Computed values

| formula | symmetry | system | theory | remark | result |
|---|---|---|---|---|---|
| cubic Cs₃Sb | Fm-3m, #225 | +2.4% [110] uniaxial strain | RPBE | - | mean electron effective mass 0.21 electron masses |
| Mg₄TeO₇ | F-43m, #216 | - | DFT-PBEsol | - | mean electron effective mass 0.29 electron masses |
| 1T-PtSe₂ | - | +2.4% [1-100] uniaxial strain | DFT-PBE | - | density of states within about 0.2 eV of the Fermi level 0.233 states/eV per atom |
| L12 Pd3Sn | Pm-3m | -0.5% uniaxial strain along [111] | rev-vdW-DF2 | without LO-TO splitting | highest zone-center phonon frequency 201 cm⁻¹ |